Calculated properties

When the reaction Ni(dmap)2(g) + 3 Al(CH3)3(g) → NiAl(s) + 2 Al(dmap)(CH3)2(g) + 5 CH3(g) (dmap: 1-dimethylamino-2-propoxide) is calculated with ωB97M(2) with measured sublimation enthalpies and rev-vdW-DF2's formation energy of the solid (remark: the same calculation in ωB97M-V missed its lab check), the reaction enthalpy at 298 K is 3.97 eV.
We ran CCSD(T) with measured sublimation enthalpies on the reaction Ru(C6H6)(chd)(g) + 12 NH3(g) → Ru(s) + 12 HCN(g) + 19 H2(g) (chd: 1,3-cyclohexadiene) and found that its reaction enthalpy at 298 K is 19.44 eV.